Calculated properties

At the hybrid DFT (HSE06) level, Zn2GaO2N (space group Cmc21) shows a computed smallest direct gap of 2.62 eV.

According to r²SCAN+rVV10, Cd3Ta6O11 (space group P-3m1) has a D_calc of 10.35 g cm⁻³, an energy relative to competing phases of 231 meV per atom and a cohesive energy per atom of 6.46 eV/atom.